Task: estimate the HSE06 result for the SnCo3Nb2(10-10) surface (space group P63/mmc) (4.3 Å film).
Answer: DOS within ~0.2 eV of EF 0.393 states/eV per atom and highest spin moment of any atom 2.070 μB

Task: estimate the LDA result for the ordered NiGe0.25Si0.75(0 1 0) surface (space group Pmn21) (10.4 Å film) (remark: doubtful).
Answer: DOS within ~0.2 eV of EF 0.393 states/eV per atom

Task: estimate the r2SCAN result for the Cr2FeSe4(1 1 0) surface (space group C2/m) (10.2 Å film).
Answer: DOS within ~0.2 eV of EF 0.438 states/eV per atom, spin polarization around the Fermi energy 34.91 % and highest spin moment of any atom 3.244 μB

Task: estimate the PBEsol result for the ordered Hf0.5Zr2.5Ru2(1 1 0) surface (space group P4/mmm) (6.9 Å film).
Answer: DOS within ~0.2 eV of EF 0.888 states/eV per atom

Task: estimate the HSE06 result for the (101) surface of Ca3Y (space group P4/nmm) (11.1 Å film).
Answer: DOS within ~0.2 eV of EF 1.016 states/eV per atom

Q: What does r2SCAN give for MgGeSb2 (space group P3m1)?
A: The DOS within ~0.2 eV of EF is 0.364 states/eV per atom and the ⟨vF⟩ is 3.222 10⁵ m/s.

Task: estimate the HISS result for CuLa3 (space group Imm2).
Answer: DOS within ~0.2 eV of EF 0.857 states/eV per atom and ⟨vF⟩ 3.165 10⁵ m/s

Task: estimate the PBEsol result for the Sn2In3NiY3(10-10) surface (space group P-62m) (19.5 Å film).
Answer: DOS within ~0.2 eV of EF 0.518 states/eV per atom

Task: estimate the PBEsol result for the AgRhTe4(1 0 0) surface (space group P2/m) (5.1 Å film).
Answer: DOS within ~0.2 eV of EF 0.742 states/eV per atom

Task: estimate the LDA result for the SnY2N(11-20) surface (space group R-3m) (5.2 Å film).
Answer: DOS within ~0.2 eV of EF 0.954 states/eV per atom

Task: estimate the r2SCAN+SOC result for the In4Rh2IrBa(10-10) surface (space group R-3m) (5.2 Å film).
Answer: DOS within ~0.2 eV of EF 0.460 states/eV per atom

Q: What does SCAN+rVV10 give for a (110) slab of InPd8 (about 12 Å thick ({100} on the underlying cubic axes))?
A: The DOS within ~0.2 eV of EF is 1.171 states/eV per atom.

Task: estimate the r2SCAN result for VTiC (space group I-4m2).
Answer: DOS within ~0.2 eV of EF 0.537 states/eV per atom

Task: estimate the r2SCAN result for Cu5Pt4Ge (space group P-1).
Answer: DOS within ~0.2 eV of EF 0.301 states/eV per atom

Task: estimate the HISS result for Au6MgBa2Si (space group R-3m) (remark: doubtful).
Answer: DOS within ~0.2 eV of EF 0.323 states/eV per atom

Q: What does PBEsol give for the RhMnAs(11-20) surface (space group P63mc) (8.1 Å film)?
A: The DOS within ~0.2 eV of EF is 0.585 states/eV per atom, the spin polarization around the Fermi energy is 1.76 % and the highest spin moment of any atom is 3.642 μB.

Task: estimate the HSE06 result for D03 WTa3.
Answer: DOS within ~0.2 eV of EF 0.851 states/eV per atom and ⟨vF⟩ 7.324 10⁵ m/s

Task: estimate the HSE06 result for the (11-20) surface of Sr2RhGa (space group R3m) (8.6 Å film) (remark: doubtful).
Answer: DOS within ~0.2 eV of EF 0.487 states/eV per atom

Task: estimate the HSE06 result for the AlAu2Ti5(1 0 0) surface (space group I4/mmm) (4.0 Å film).
Answer: DOS within ~0.2 eV of EF 0.938 states/eV per atom

Task: estimate the r2SCAN result for the AuNi2Pt3(1 1 0) surface (space group P4/mmm) (5.8 Å film).
Answer: DOS within ~0.2 eV of EF 1.026 states/eV per atom, spin polarization around the Fermi energy -43.52 % and highest spin moment of any atom 1.128 μB

Task: estimate the r2SCAN result for the Pd4ScAs2(0 0 1) surface (space group P42/mnm) (10.0 Å film).
Answer: DOS within ~0.2 eV of EF 0.529 states/eV per atom

Q: What does SOGGA give for the Zn3Au4Ni(1 1 0) surface (space group P4/mmm) (4.4 Å film) (remark: doubtful)?
A: The DOS within ~0.2 eV of EF is 0.491 states/eV per atom.

Task: estimate the PBEsol result for the titanium monoaluminide(0 0 1) surface (space group I41/amd) (8.7 Å film).
Answer: DOS within ~0.2 eV of EF 0.922 states/eV per atom

Q: What does r2SCAN give for ZnNiRhHf (space group I-4m2)?
A: The DOS within ~0.2 eV of EF is 0.320 states/eV per atom and the ⟨vF⟩ is 6.140 10⁵ m/s.

Q: What does PBEsol give for the Ga3PtSr(1 0 0) surface (space group Cmcm) (6.3 Å film)?
A: The DOS within ~0.2 eV of EF is 0.465 states/eV per atom.

Task: estimate the r2SCAN+SOC result for the PdY2Ge(1 0 0) surface (space group P21/m) (10.8 Å film).
Answer: DOS within ~0.2 eV of EF 0.253 states/eV per atom

Q: What does HSE12+SOC give for the Al3La3Si(0 1 0) surface (space group Imm2) (11.0 Å film)?
A: The DOS within ~0.2 eV of EF is 0.508 states/eV per atom.

Q: What does MS0 give for the NiHf2P(0 1 0) surface (space group P21/m) (5.3 Å film)?
A: The DOS within ~0.2 eV of EF is 1.001 states/eV per atom.

Q: What does LDA give for the (001) surface of MoPt2 (space group Immm) (12.4 Å film)?
A: The DOS within ~0.2 eV of EF is 0.836 states/eV per atom.

Q: What does rMS-RPBEl give for TiPt (space group Pnma)?
A: The DOS within ~0.2 eV of EF is 0.599 states/eV per atom.

Task: estimate the SOGGA result for the Pb2Pt(1 0 0) surface (space group I4/mcm) (10.5 Å film).
Answer: DOS within ~0.2 eV of EF 0.642 states/eV per atom

Task: estimate the optB88-vdW result for the Au2Pd2V(1 1 0) surface (space group I4/mmm) (7.8 Å film).
Answer: DOS within ~0.2 eV of EF 0.728 states/eV per atom